First-principles data

Within HSE06 on r2SCAN geometries, an O vacancy (charge +1; the missing O was bonded to 1 Ga and 3 Zn; nearest metals Zn at 1.4 Å, Ga at 1.6 Å, Ga at 3.2 Å, Zn at 3.2 Å and Ga at 3.6 Å) in amorphous In-Ga-Zn oxide (In:Ga:Zn = 1:3:2) (remark: not checked against measurements; a learned potential made the glass; this form is never the stable one in HSE06) is found to have an overall ESR hyperfine broadening from In, Ga and H nuclei (standard deviation σ) of 40.7 mT, a standard deviation σ of the entire In, Ga and H hyperfine pattern in ESR after removing the nucleus with the largest contribution of 2.1 mT and a participation ratio P of the spin distribution (~170-atom cell, whole cell = 1) of 0.039.